At the DFT (r2SCAN) level, Rb3Au7 (space group Cmmm) (r2SCAN structure, axes a < c < b) shows a product ρλ of resistivity and mean free path (constant mean free path, along a) of 63.8 ×10⁻¹⁶ Ω m², a product ρλ of resistivity and mean free path (constant mean free path, along b) of 51.9 ×10⁻¹⁶ Ω m², a product ρλ of resistivity and mean free path (constant mean free path, along c) of 19.6 ×10⁻¹⁶ Ω m² and a product ρλ of resistivity and mean free path (constant mean free path, from the conductivity's mean over directions) of 34.9 ×10⁻¹⁶ Ω m².
According to RPBE, NiAs-type RhTe (remark: not checked against measurements) has a product ρλ of resistivity and mean free path (constant mean free path, along a) of 11.5 ×10⁻¹⁶ Ω m², a product ρλ of resistivity and mean free path (constant mean free path, along c) of 7.87 ×10⁻¹⁶ Ω m² and a product ρλ of resistivity and mean free path (constant mean free path, averaged over directions) of 9.96 ×10⁻¹⁶ Ω m².
According to DFT (PBEsol), In7SrK2 (space group Cmcm) (relaxed using the r2SCAN functional, a the shortest axis and c the longest) has a product ρλ of resistivity and mean free path (constant mean free path, along a) of 30.6 ×10⁻¹⁶ Ω m², a product ρλ of resistivity and mean free path (constant mean free path, along b) of 43.3 ×10⁻¹⁶ Ω m², a product ρλ of resistivity and mean free path (constant mean free path, along c) of 47.5 ×10⁻¹⁶ Ω m² and a product ρλ of resistivity and mean free path (constant mean free path, from the conductivity's mean over directions) of 39.0 ×10⁻¹⁶ Ω m².
According to LAK, Ca2N (space group R-3m) (r2SCAN structure) (remark: without dispersion, so weakly bound layers or chains may lie too far apart) has a product ρλ of resistivity and mean free path (constant mean free path, along a) of 22.4 ×10⁻¹⁶ Ω m², a product ρλ of resistivity and mean free path (constant mean free path, along c) of 373 ×10⁻¹⁶ Ω m² and a product ρλ of resistivity and mean free path (constant mean free path, from the conductivity's mean over directions) of 32.6 ×10⁻¹⁶ Ω m².
At the DFT (PBEsol) level, RhB (space group P63/mmc) (remark: not checked against measurements) shows a product ρλ of resistivity and mean free path (constant mean free path, along a) of 22.2 ×10⁻¹⁶ Ω m², a product ρλ of resistivity and mean free path (constant mean free path, along c) of 12.6 ×10⁻¹⁶ Ω m² and a product ρλ of resistivity and mean free path (constant mean free path, averaged over directions) of 17.7 ×10⁻¹⁶ Ω m².
According to DFT (PBEsol), CsCl-type CdAu (cell and coordinates from the r²SCAN meta-GGA) (remark: the lattice has imaginary phonons at 295 K in one or more functionals) has a product ρλ of resistivity and mean free path (constant mean free path) of 9.27 ×10⁻¹⁶ Ω m².
According to r2SCAN + SOC, Cu4Y3Ge4 (space group Immm) (relaxed using the r2SCAN functional, a the shortest axis and c the longest) has a product ρλ of resistivity and mean free path (constant mean free path, along a) of 21.8 ×10⁻¹⁶ Ω m², a product ρλ of resistivity and mean free path (constant mean free path, along b) of 32.3 ×10⁻¹⁶ Ω m², a product ρλ of resistivity and mean free path (constant mean free path, along c) of 46.2 ×10⁻¹⁶ Ω m² and a product ρλ of resistivity and mean free path (constant mean free path, from the conductivity's mean over directions) of 30.5 ×10⁻¹⁶ Ω m².
According to DFT (PBEsol), Heusler YPd2Pb (space group Fm-3m) (r2SCAN structure) (remark: the lattice has imaginary phonons at 295 K in one or more functionals) has a product ρλ of resistivity and mean free path (constant mean free path) of 13.1 ×10⁻¹⁶ Ω m².